Calculated properties

We ran DFT (PBE) on K₈Ni₂Se₂Cl₇ (space group I4/mmm, no. 139) and found that its net moment is 0.1 μB per atom.